At the transition-state theory on rev-vdW-DF2//r²SCAN+rVV10 level, the reaction O-H* + Si2H6 → O-SiH3* + SiH4 (first ligand exchange) on amorphous SiO₂ with a surface OH concentration of 4.1 per nm² (slab model with a 1.45 nm² lateral cell) (remark: r2SCAN+rVV10 missed its lab check on barriers; one patch of a glass that a learned potential made) shows a common logarithm of the barrier-crossing frequency per free site, in s⁻¹, from the gas at 1 Torr and 100 °C of -16.3, a common logarithm of the barrier-crossing frequency per free site, in s⁻¹, from the gas at 1 Torr and 200 °C of -12.6, a common logarithm of the barrier-crossing frequency per free site, in s⁻¹, from the gas at 1 Torr and 300 °C of -10.2, a common logarithm of the barrier-crossing frequency per free site, in s⁻¹, from the gas at 1 Torr and 400 °C of -8.4, a log10 of the rate coefficient in s⁻¹ for crossing the barrier out of the adsorbed state at 100 °C of -12.1 and a log10 of the rate coefficient in s⁻¹ for crossing the barrier out of the adsorbed state at 200 °C of -7.1.

According to transition-state theory on rev-vdW-DF2//r²SCAN+rVV10, the reaction AsH3(g) → AsH2* + H* (dissociative adsorption) at two neighbouring rebonded atoms at a step's foot (bare Si and bare Si) on bare Si(001)-(2×1) surface with rebonded SB steps (slab model with a 4.73 nm² lateral cell) (remark: r2SCAN+rVV10 missed its lab check on barriers; the steps were kept buckled, though a level form with spins is lower in some methods) has a common logarithm of the barrier-crossing frequency per free site, in s⁻¹, from the gas at 1 Torr and 400 °C of 4.6, a common logarithm of the barrier-crossing frequency per free site, in s⁻¹, from the gas at 1 Torr and 600 °C of 4.1, a common logarithm of the barrier-crossing frequency per free site, in s⁻¹, from the gas at 1 Torr and 800 °C of 3.9, a common logarithm of the barrier-crossing frequency per free site, in s⁻¹, from the gas at 1 Torr and 1000 °C of 3.8, a log10 of the rate coefficient in s⁻¹ for crossing the barrier out of the adsorbed state at 400 °C of 11.4 and a log10 of the rate coefficient in s⁻¹ for crossing the barrier out of the adsorbed state at 600 °C of 11.6.